Calculated properties

According to r2SCAN meta-GGA, Mn6SSe2Te3 in #6 (at the lattice parameters of Mg6SSe2Te3) has a ⟨dNN⟩ of 2.594 angstrom and a ⟨dNN⟩ (Mn site, 4-fold coordination) of 2.669 angstrom.
At the HSE06 hybrid DFT level, sodium metaborate in #36 (+3% strain along [010], no Poisson relaxation) shows a ⟨dNN⟩ of 1.586 angstrom, a shortest bond length from Na to its first coordination sphere of 2.291 angstrom and a first-shell Na bond distance (max.) of 2.409 angstrom.
According to r2SCAN meta-GGA, AgScGeO4 in #82 (at the lattice parameters of AgAlGeO4) has a ⟨dNN⟩ of 1.841 angstrom and a ⟨dNN⟩ (Sc site, 4-fold coordination) of 1.947 angstrom.
At the r2SCAN meta-GGA level, ordered Ge0.125Si0.875 in #146 (at the lattice parameters of SnSi7) shows a ⟨dNN⟩ of 2.346 angstrom and a ⟨dNN⟩ (Ge site, 4-fold coordination) of 2.470 angstrom.
At the DFT (PBEsol) level, PbGeSeTe in #160 (at the lattice parameters of PbSnSeTe) shows a ⟨dNN⟩ of 2.939 angstrom and a ⟨dNN⟩ (Ge site, 6-fold coordination) of 3.005 angstrom.
According to r2SCAN meta-GGA, Sr2V2O7 in C2/m (on the lattice of Ba2V2O7) has a ⟨dNN⟩ of 1.876 angstrom and a ⟨dNN⟩ (Sr site, 6-fold coordination) of 2.640 angstrom.
According to r2SCAN meta-GGA, Cu4TiTe4 in #121 (+1.5% strain along [110], no Poisson relaxation) has a ⟨dNN⟩ of 2.577 angstrom, a shortest bond length from Cu to its first coordination sphere of 2.558 angstrom and a first-shell Cu bond distance (max.) of 2.873 angstrom.
According to r2SCAN meta-GGA, TiPd4 in I4/m (on the lattice of TiCu4) has a ⟨dNN⟩ of 2.580 angstrom and a ⟨dNN⟩ (Pd site, 12-fold coordination) of 2.593 angstrom.
At the r2SCAN meta-GGA level, HfMoGe in #62 (+1% (010) biaxial strain, out-of-plane dimension fixed) shows a ⟨dNN⟩ of 2.639 angstrom, a shortest bond length from Mo to its first coordination sphere of 2.572 angstrom and a first-shell Mo bond distance (max.) of 2.765 angstrom.
According to r2SCAN meta-GGA, B4P3Sb in #156 (+1% strain along [1-100], no Poisson relaxation) has a ⟨dNN⟩ of 1.999 angstrom, a shortest bond length from Sb to its first coordination sphere of 2.135 angstrom and a first-shell Sb bond distance (max.) of 2.291 angstrom.
At the r2SCAN meta-GGA level, SrCa4CdSe6 in #12 (-3.6% (010) biaxial strain, out-of-plane dimension fixed) shows a ⟨dNN⟩ of 2.829 angstrom, a shortest bond length from Se to its first coordination sphere of 2.718 angstrom and a first-shell Se bond distance (max.) of 2.993 angstrom.
According to r2SCAN meta-GGA, MoAuAl in #107 (at the lattice parameters of NbAuAl) has a ⟨dNN⟩ of 2.758 angstrom and a ⟨dNN⟩ (Mo site, 12-fold coordination) of 2.894 angstrom.